Computed values

## ordered GeS0.5Se0.5, neutral sulfur monovacancy (V_S) in a sheet, 36-atom cell, chemical potentials of the pure elements
GGA-PBEsol results
formation enthalpy: 2.14 eV

## 4H-stannic sulfide, nanosheet, 3 layers thick
revPBE+D3(BJ) results
remark: doubtful
ionization potential (IP): 6.60 eV
experiment: SnS2 (P-3m1): ionisation energy = 6.44 eV (single crystal, 300 K, slight surface contamination, possible band bending, XPS)

## sudovikovite (platinum(IV) selenide), nanosheet, 2 layers thick
r²SCAN results
ionization potential (IP): 5.26 eV

## Si2GeC(010) slab (space group #8), d_slab = 6.9 Å
optB88-vdW results
electron affinity: 4.32 eV

## tantalum heminitride(10-10) slab (space group #164), d_slab = 5.4 Å
DFT-LDA results
remark: doubtful: it includes the strain energy of another functional's geometry
γ_surf: 3.61 J/m2

## hexagonal close-packed aluminium, neutral hydrogen interstitial defect (H_i), 48-atom host supercell
GGA-PBE results
remark: doubtful
DOS near EF (about ±0.4 eV): 0.438 states/eV per atom

## ordered CdS0.5Se0.5 (space group #156)
DFT-LDA results
cell volume per atom: 25.9 Å³/atom

## ordered Hg0.5Zn0.5S(10-10) slab (space group #186), d_slab = 6.8 Å
GGA-PBEsol results
γ_surf: 0.33 J/m2

## VSnO4(100) slab (space group #65), d_slab = 9.7 Å
PW91 results
highest spin magnetic moment among all atomic sites: 1.102 Bohr magnetons

## TaNbCN(010) slab (space group #8), d_slab = 7.5 Å
DFT-LDA results
DOS near EF (about ±0.2 eV): 0.692 states/eV per atom

## In3GaSbP3 (space group #160)
GGA-PBE results
bulk elastic modulus: 54 GPa

## ZrGe2Si3N8 (space group #12)
MACE-MPA-0 (machine-learned potential) results
Debye temperature from elastic wave velocities: 788.5 K

## InGa2Sb3 (space group #119), neutral antimony monovacancy (V_Sb) (next to 4 Ga), 30-atom host supercell
GGA-PBEsol results
mean outward relaxation of the nearest neighbours around the defect: -0.540 Å
largest displacement magnitude among host-lattice atoms: 0.649 Å

## delafossite AgAlO2 (space group R-3m), neutral Ag vacancy, 28-atom cell, from the pure elements
GGA-PBEsol results
remark: doubtful: it includes the strain energy of another functional's geometry
formation enthalpy: 1.49 eV

## ordered Hf0.8Ti0.2S2 (space group #12), nanosheet, 2 layers thick
DFT-LDA results
ionization potential (IP): 6.35 eV

## BaAl4 (space group I4/mmm), neutral Al vacancy (4-fold site), 25-atom cell
GGA-PBEsol results
mean outward relaxation of the nearest neighbours around the defect: -0.078 Å
largest displacement magnitude among host-lattice atoms: 0.134 Å

## MnZnS2 (space group #8)
AM05 results
highest spin magnetic moment among all atomic sites: 4.319 Bohr magnetons

## WMoGe2Si2 (space group #38), neutral silicon monovacancy (V_Si) (next to 3 Ge, 3 Mo, 2 Si and 2 W), 36-atom host supercell
r2SCAN+SOC results
DOS near EF (about ±0.4 eV): 0.307 states/eV per atom

## ordered In0.25Ga0.75Te (space group #156), tellurium-site chlorine (Cl_Te) (site 2 of 4), 6.25% Cl doping
PBE+rVV10L results
remark: doubtful: the moment doesn't fit the electron count, so bands are partly filled on this k-mesh
net magnetic moment of the simulation cell (spin only): 0.696 Bohr magnetons
highest spin magnetic moment among all atomic sites: 0.057 Bohr magnetons

## WN2 (space group P-6m2), (11-20) surface, 5.8 Å film
r²SCAN results
mean nearest-neighbour distance: 1.583 Å
slab thickness between the outermost nuclei: 4.311 Å
minimum interatomic distance: 1.340 Å

## TaSn3Se8, nanosheet
r2SCAN+rVV10 results
work function Φ: 5.66 eV

## Cu3AsSe4 (space group #42)
GGA-PBEsol results
DOS near EF (about ±0.4 eV): 0.392 states/eV per atom

## MnBi2S4 (space group #166), nanosheet, 2 layers thick
rev-vdW-DF2 results
highest spin magnetic moment among all atomic sites: 4.267 Bohr magnetons

## WMo2S6 (space group #8), nanosheet, thickness 1 layer
DFT-LDA results
electron affinity: 4.39 eV

## Hg2SeTe (space group Pmc21), (110) surface, 7.8 Å film
PBE+D3(BJ) results
theoretical min. direct gap: 0.660 eV

## K2TaNbO6 (space group #99), neutral oxygen monovacancy (V_O) (next to 1 Nb), 30-atom host supercell
GGA-PBE results
remark: doubtful: the moment doesn't fit the electron count, so bands are partly filled on this k-mesh
net magnetic moment of the simulation cell (spin only): 0.922 Bohr magnetons
highest spin magnetic moment among all atomic sites: 0.157 Bohr magnetons

## ordered Ga0.5Al0.5N (space group #156)
PBE+D3 results
theoretical energy gap: 2.82 eV

## ordered W0.5Mo0.5Si2 (space group #65)
WC results
DOS near EF (about ±0.2 eV): 0.085 states/eV per atom

## ZnAuGe2(010) slab (space group #31), d_slab = 13.0 Å
GGA-PBEsol results
remark: doubtful: it includes the strain energy of another functional's geometry
γ_surf: 0.71 J/m2

## GaAlNP (space group #156), neutral nitrogen monovacancy (V_N) (next to 4 Al), 32-atom supercell, -1% in-plane biaxial strain, (0001)-oriented in the ordered crystal's frame
GGA-PBE results
theoretical energy of the lowest unoccupied state relative to the highest occupied state: 0.000 eV

## titanium(IV) oxide, thin (001)-oriented layer, approx. thickness 9 Å, S instead of the outermost O
HSE results
theoretical energy gap: 3.17 eV

## B33 ZrNi (space group Cmcm)
GGA-PBE results
remark: doubtful: the average over energy may be far from the value at the Fermi level itself, and can even change the other way
DOS near EF (about ±0.4 eV): 0.801 states/eV per atom